DFT results

NaSr$_3$MoO$_6$ (C2/c); r2SCAN+U; electron mass (along c) 1.3 m_e; electron mass (normal to the bc plane) 1.7 m_e; electron mass (along b) 22 m_e
RbOsV$_2$O$_8$ (P$\bar{1}$); DFT-r2SCAN; electron mass (at 7° from b) 0.63 m_e; electron mass (at 7° from the normal to the bc plane) 5.4 m_e
TlCaFe$_2$Br$_8$ (P1); r2SCAN+U+rVV10; electron mass (at 3° from a) 33 m_e; electron mass (at 3° from the normal to the ac plane) 46 m_e
Li$_2$IrO$_3$ (P$\bar{1}$); DFT-r2SCAN; electron mass (at 15° from [101]) 3.0 m_e; electron mass (at 5° from the normal to the ac plane) 7.6 m_e; electron mass (at 13° from [10−1]) 22 m_e
Mn$_2$PaNbO$_8$ (P1); r2SCAN+U; electron mass (at 21° from the normal to the ac plane) 1.7 m_e; electron mass (at 15° from c) 5.4 m_e; electron mass (at 20° from a) 11 m_e
Tl2Hg2NiCl8 (C2/m); r2SCAN+U+rVV10; electron mass (at 4° from c) 7.9 m_e
SrTiOsO$_6$ (C2); DFT-r2SCAN; electron mass (along b) 6.2 m_e; electron mass (at 11° from a) 6.6 m_e; electron mass (at 11° from the normal to the ab plane) 24 m_e